trigonal S [P3_121, #152] by DFT (LDA) → K0 24 GPa [observed: S (orthorhombic, Fddd): bulk modulus 7.7 GPa]